DFT results

Compound & Symmetry & Functional & Weight gain in the first step of nickel uptake [%] \\
\hline
TiNbC2 & R-3m & DFT (r2SCAN) & 8.9 \\